EAM (force field) predicts that intermetallic Zr3Al (Pm-3m, #221) has an alloy formation energy referenced to the Fm-3m phases of zirconium and aluminum of 35.99 meV atom⁻¹.
EAM (force field) predicts that L12 ZrAl3 has an alloy formation energy referenced to the Fm-3m phases of zirconium and aluminum of 83.21 meV atom⁻¹.